Computed values

crystal, space group, functional, spontaneous polarisation [μC/cm²], expt.
TbFeO3, R3c, "r²SCAN, at 0 K, by one route", 62.9, -
In(OH)3, Cc, "r²SCAN+rVV10, at 0 K, by one route", 47.5, -
SrFe2O4, Cm, "r²SCAN, at 0 K, by one route", 8.5, -
wurtzite BeO, P63mc, "r²SCAN, at 0 K, by one route", 124.0, -
Fe(OH)3, Cc, "r²SCAN+U+rVV10, at 0 K, by one route", 51.8, -
KOH·2H2O, P4mm, "r²SCAN+rVV10, at 0 K, by one route", 22.4, -
K2CdSiS4, C2, "r²SCAN+rVV10, at 0 K, by one route", 3.5, -
BaMgF4, Cmc21, "r²SCAN, at 0 K, by one route", 8.2, spontaneous polarisation 7.7 μC/cm²